r²SCAN+rVV10 predicts that the (010) surface of Ba2ZnBi2 in Ibam (ending in Ba over Bi) has a theoretical surface band gap of 0.36 eV.
r²SCAN with HSE06 band edges gives a magnesium vacancy (VMg) in MgPt3O6 in Cmmm, no. 65 (reservoirs: phases into which the host would decompose) (remark: further charges may be stable) an E_form at the VBM (q = 0) of 2.50 eV, an E_form at the VBM (q = -1) of 2.56 eV and an E_form at the VBM (q = -2) of 2.79 eV.
r²SCAN+rVV10 gives Cd(SH)Br in P63mc, no. 186 an exfoliation energy (E_exf) of 22.7 meV/Å², an energy of exfoliation of 82 meV per atom, an electrostatic potential step across the monolayer of 2.40 eV and a monolayer thickness t (top to bottom atomic plane) of 4.17 Å.
r2SCAN gives Hf3Al3C5 in P63/mmc, no. 194 a minimum Al–C interatomic distance of 1.92 Å and a minimum Hf–C interatomic distance of 2.27 Å.
r2SCAN gives the (11-20) facet of BeS (beryllium sulfide) in P63mc, no. 186 (outermost layer BeS, subsurface BeS, from the bulk band edges) a conduction band minimum below the vacuum level of 3.00 eV.
HSE06 gives a vacancy–hydrogen defect pair (V(Te)–H(i)) in ZnTe (zinc telluride) (remark: the host may rearrange around v_Te–H_i(-1); v_Te–H_i can rearrange into a lower defect) a transition level (+1/-1) above E_v of 1.44 eV and a transition level (+1/-1) below E_c of 0.79 eV.
r2SCAN gives the Zr5Si2Te (110) surface in I4/mcm, no. 140 (outermost layer Zr2Te2, subsurface 2 Zr and, on the other side, outermost layer 2 Zr, subsurface Si) an average surface energy of 1.93 J m-2 and a mean surface stress (f_xx + f_yy)/2 (tension positive) of 2.3 N/m.
r2SCAN gives the DyMn12 (100) surface in I-4m2, no. 119 (outermost layer Mn, subsurface Mn and 4 Mn) a work function Φ of 4.41 eV.
r²SCAN+rVV10 gives the (010) surface of K3NbS4 in Pnma (ending in K over S) a surface energy per unit area of 0.32 J m-2.
r²SCAN+rVV10 gives the MnNbS5 (201) surface in P21/m, no. 11 (outermost layer a half layer of S, subsurface 2 S, a half layer of S and S) a surface energy per unit area of 0.29 J m-2.
r²SCAN+U gives the CrGeWO6 (110) surface in P42nm, no. 102 (outermost layer 3 O, subsurface Cr2Ge2W2O6) an energy of occupied surface states above the valence band maximum of 1.44 eV and an average surface stress (f_xx + f_yy)/2 (positive in tension) of 1.7 N/m.
HSE06 gives a gallium dopant on a tin site (GaSn) in Nb2NiRuSn2 in I-42d, no. 122 an acceptor ionization energy (0/-1) of 0.00 eV and an acceptor level (0/-1) below E_c of 0.57 eV.
r2SCAN predicts that Be on B's site next to Mg on B's site in BN in F-43m has an acceptor ionization energy (0/-1) of 0.37 eV and a double acceptor level (-1/-2) above E_v of 1.41 eV.
r2SCAN predicts that the (10-10) surface of Hf5NiSn3 in P63/mcm (ending in Sn over Hf) has a work function Φ of 4.33 eV.
r2SCAN gives the RbHg2 (001) surface in Imma, no. 74 (outermost layer 2 Hg, subsurface Rb) an outward displacement of the outermost Hg atoms relative to the slab centre of -0.12 Å.
r²SCAN+U predicts that a substitutionally disordered alloy of Gd0.875Y0.125VO3 in Pnma, no. 62 has a mean nearest-neighbour Gd–O distance of 2.45 Å and a mean nearest-neighbour Y–O distance of 2.43 Å.